r²SCANh predicts that K2Hg2Sb2Te5S (Pmn2_1) has a ΔHf of -0.52 eV/atom.
r²SCAN+rVV10 predicts that the (11-20) facet of Ga3AsS3 (R3m) has a surface energy γ of 0.65 J/m^2.
r²SCAN+rVV10 gives the (11-26) facet of Pb2SeS (R-3m) a surface energy γ of 0.47 J/m^2.
derived from AMSET without the carriers' screening of phonons (r²SCAN's bands fitted to HSE06's, with spin-orbit coupling), and from the phonons' Boltzmann equation (r²SCAN) gives CuAgP4 (P2_1/c) (temperature: 300) a peak p-type ZT at 600 K with the lattice thermal conductivity scaled from 300 K of 2.21.